First-principles data

At the ωB97M-V//ωB97X-D3(BJ) level, the gas-phase ion-pair process e⁻ + Si(SiCl$_{3}$)Cl → SiCl⁺ + SiCl$_{3}$⁻ + e⁻ (remark: not checked against measurements) shows a 0 K thermochemical threshold energy of 6.70 eV.

At the PBE0-D3(BJ)//ωB97X-D3(BJ) level, dissociative electron ionisation of an isolated AlH$_{2}$(SH) molecule into AlH$_{2}$⁺, neutral SH and 2 outgoing electrons (remark: not checked against measurements) shows a 0 K thermochemical threshold energy of 11.23 eV.

At the r2SCAN-D4//ωB97X-D3(BJ) level, the electron-induced dipolar dissociation of gaseous MoF$_{3}$Cl$_{3}$ into Cl⁻ and MoF$_{3}$Cl$_{2}$⁺ (remark: not checked against measurements) shows a 0 K thermochemical threshold energy of 7.72 eV.

At the ωB97M-V//ωB97X-D3(BJ) level, the gas-phase dissociative ionization e⁻ + Zr(NMe2)(OH)2 → Zr(OH)2 + NMe2⁺ + 2 e⁻ (remark: not checked against measurements; a ground state's spin is unsure; the ion is taken intact, though it has a lower isomer) shows a 0 K thermochemical threshold energy of 12.86 eV.

At the r2SCAN-D4//ωB97X-D3(BJ) level, the gas-phase electron-impact dissociative ionization e + NbCl$_{5}$(PH$_{3}$) → NbCl$_{4}$(PH$_{3}$)⁺ + Cl + 2e (remark: not checked against measurements) shows a 0 K thermochemical threshold energy of 10.35 eV.

According to B2GP-PLYP-D3(BJ)//ωB97X-D3(BJ), the process PdS(g) + e⁻ → Pd⁺(g) + S(g) + 2e⁻ (remark: not checked against measurements; includes a large, rough spin-orbit shift) has a 0 K thermochemical threshold energy of 11.04 eV.

According to ωB97M-V//ωB97X-D3(BJ), the gas-phase dissociative ionization e⁻ + SiMe(NH2)2 → SiMe(NH2)⁺ + NH2 + 2 e⁻ (remark: not checked against measurements) has a 0 K thermochemical threshold energy of 10.61 eV.

According to r2SCAN-D4//ωB97X-D3(BJ), the gas-phase dissociative ionization e⁻ + BF3(thf) → BF3⁺ + THF + 2 e⁻ (thf: tetrahydrofuran) (remark: not checked against measurements) has a 0 K thermochemical threshold energy of 15.54 eV.

At the CCSD(T)//ωB97X-D3(BJ) level, the dissociative (e,2e) ionization of gas-phase Sc(OH)$_{3}$ to OH⁺ and neutral Sc(OH)$_{2}$ (remark: not checked against measurements) shows a 0 K thermochemical threshold energy of 18.48 eV.

According to PBE0-D3(BJ)//ωB97X-D3(BJ), the gas-phase dissociative ionization e⁻ + Sn(SiCl3)Cl3 → Sn(SiCl3)Cl2⁺ + Cl + 2 e⁻ (remark: not checked against measurements) has a 0 K thermochemical threshold energy of 11.35 eV.

At the ωB97M-V//ωB97X-D3(BJ) level, the gas-phase dissociative electron attachment e⁻ + SiMe3(O2CH) → SiMe3 + O2CH⁻ (remark: not checked against measurements) shows a 0 K thermochemical threshold energy of 2.00 eV.

At the PBE0-D3(BJ)//ωB97X-D3(BJ) level, the gas-phase ion-pair formation e⁻ + InCl2(NMe3) → InCl(NMe3)⁺ + Cl⁻ + e⁻ (remark: not checked against measurements) shows a 0 K thermochemical threshold energy of 6.59 eV.